First-principles data

formula	symmetry	functional	remark	E<sub>form</sub> [eV per atom]
monoclinic In<sub>3</sub>GaN<sub>2</sub>As<sub>2</sub>	#8	MS1	doubtful: it includes the strain energy of another functional's geometry	0.01